DFT results

Q: What does WC give for LaScTa2O8 in C222 (remark: doubtful: the cell and its end members may not have kept one structure)?
A: The excess enthalpy over a mechanical mixture of I-4m2 ScTaO4 and I-4m2 LaTaO4 is 9.207 meV per atom.